Simulation summary

At the one-shot HSE06 on r2SCAN+rVV10 orbitals and geometries level, a freestanding (001)-oriented HfO2 thin film 6 cation layers thick, cut from the ferroelectric orthorhombic Pca2_1 phase (bulk polarization along c, both surfaces with 1 HF adsorbed apiece per 26 Å² cell, surface polarity assigned as cleaved) (remark: not checked against measurements; the film left that phase as it relaxed, and what it became depends on the search; rough, as the bare film leaves this phase) shows a mean HF uptake energy per molecule, relative to the adsorbate-free film (negative if downhill) of -2.245 eV.

At the one-shot HSE06 on r2SCAN+rVV10 orbitals and geometries level, a slab model of the tetragonal Hf0.5Zr0.5O2 (110) surface (P42/nmc, free-standing, 6 cation layers) (indexed with a = 3.6 Å, b = 3.6 Å, c = 5.2 Å, Hf and Zr on alternating planes, each surface with 1 added O in peroxide form per 26 Å²) (remark: not checked against measurements; the bare film is only metastable; it may have no barrier to the lower form; only metastable) shows a chemisorption energy per O from O2 as a peroxo species on the bare film (negative when favoured) of 0.026 eV and a change in ionization potential relative to the bare film (from the bulk VBM, averaged over both surfaces) of -0.20 eV.

At the PBEsol on r2SCAN+rVV10 geometries level, a slab model of the tetragonal ZrO2 (112) surface (P42/nmc, free-standing, 8 cation layers) (indexed with a = 3.6 Å, b = 3.6 Å, c = 5.2 Å, coverage of 3 HF per 37 Å² on each surface) (remark: not checked against measurements; the bare film is only metastable; it may have no barrier to the lower form; only metastable) shows a mean HF uptake energy per molecule, relative to the adsorbate-free film (negative if downhill) of -1.945 eV.